Task: estimate the r2SCAN result for orthorhombic Al$_5$PtCoLa (Imm2).
Answer: net magnetization 0.00 μB/atom

Task: estimate the PBEsol result for CsPd2P2 (Cmcm).
Answer: net magnetization 0.00 μB/atom

Task: estimate the PBE result for V3Cr (Fm-3m).
Answer: net magnetization 0.00 μB/atom

Task: estimate the r²SCAN+rVV10 result for tetragonal SnFe$_2$Nb$_2$Te (I$\bar{4}$2d).
Answer: net magnetization 0.00 μB/atom

Task: estimate the r²SCAN+rVV10 result for orthorhombic ZrHfI$_6$ (Pmn2$_1$).
Answer: net magnetization 0.00 μB/atom

Q: What does HSEsol give for orthorhombic SrRaI$_4$ (P2$_1$2$_1$2$_1$)?
A: The net magnetization is 0.00 μB/atom.

Task: estimate the HSEsol result for orthorhombic AlCsTeS (Ima2).
Answer: net magnetization 0.00 μB/atom

Q: What does r2SCAN give for tetragonal RhSr$_2$H$_5$ (P4/nmm)?
A: The net magnetization is 0.00 μB/atom.

Task: estimate the r2SCAN result for orthorhombic Cu$_2$CaO$_3$ (Cmmm).
Answer: net magnetization 0.00 μB/atom

Task: estimate the r²SCAN+rVV10 result for orthorhombic Th$_2$TlTe$_6$ (Amm2).
Answer: net magnetization 0.00 μB/atom

Task: estimate the r²SCAN+U result for rhombohedral Mn$_2$CaSrO$_4$ (R$\bar{3}$m).
Answer: net magnetization 0.00 μB/atom

Task: estimate the r²SCAN+U result for hexagonal Fe$_2$Te$_3$O$_9$ (P6$_3$/m).
Answer: net magnetization 0.00 μB/atom

Task: estimate the PBEsol result for CrNpO6 (P42/m).
Answer: net magnetization 0.12 μB/atom

Q: What does r2SCAN give for hexagonal Sn$_2$Ni$_3$Ca (P$\bar{6}$2m)?
A: The net magnetization is 0.00 μB/atom.

Q: What does r²SCAN+U+rVV10 give for orthorhombic FeTlCl$_3$F (Amm2)?
A: The net magnetization is 0.00 μB/atom.

Q: What does r2SCAN give for orthorhombic MnNbP (Pnma)?
A: The net magnetization is 0.00 μB/atom.

Task: estimate the r²SCAN+rVV10 result for CsTl3Br4 (R-3m).
Answer: net magnetization 0.00 μB/atom

Q: What does r²SCANh give for trigonal Ga$_4$CaN$_4$ (P$\bar{3}$m1)?
A: The net magnetization is 0.00 μB/atom.

Task: estimate the r2SCAN result for tetragonal MoBa$_2$O$_4$ (I4/mmm).
Answer: net magnetization 0.00 μB/atom

Q: What does PBE give for LaMgAg (P-62m)?
A: The net magnetization is 0.00 μB/atom.

Q: What does r²SCAN+U give for tetragonal V$_7$O$_8$ (I$\bar{4}$2m) (remark: the magnetic order is undecided)?
A: The net magnetization is 0.00 μB/atom.

Q: What does r²SCAN+rVV10 give for monoclinic TlSbS$_2$ (C2/c)?
A: The net magnetization is 0.00 μB/atom.

Q: What does r2SCAN give for rhombohedral Bi$_2$Sn (R$\bar{3}$m)?
A: The net magnetization is 0.00 μB/atom.

Q: What does r²SCANh give for orthorhombic Ba$_4$As$_2$O (Aem2)?
A: The net magnetization is 0.00 μB/atom.

Q: What does r2SCAN give for Ruddlesden–Popper Ti$_3$La$_2$Ag$_2$O$_{10}$?
A: The net magnetization is 0.00 μB/atom.

Task: estimate the r2SCAN result for orthorhombic SnKI$_3$ (Cmcm).
Answer: net magnetization 0.00 μB/atom

Q: What does r²SCAN+rVV10 give for N2S3O2 (P21)?
A: The net magnetization is 0.00 μB/atom.

Q: What does PBE give for Fe3GaGe2 (P6/mmm)?
A: The net magnetization is 0.00 μB/atom.

Task: estimate the r²SCAN+rVV10 result for tetragonal Mn$_4$KSb$_3$ (P4/mmm).
Answer: net magnetization 0.00 μB/atom

Q: What does r²SCAN+rVV10 give for tetragonal In$_2$SrSe$_4$ (I422)?
A: The net magnetization is 0.00 μB/atom.

Q: What does r2SCAN give for trigonal Co (P$\bar{3}$m1)?
A: The net magnetization is 1.81 μB/atom.
When Co (hcp, P63/mmc) is measured, the saturation moment per atom is 1.7 μB.

Task: estimate the r2SCAN result for tetragonal ZrAcLiO$_4$ (P4/nmm).
Answer: net magnetization 0.00 μB/atom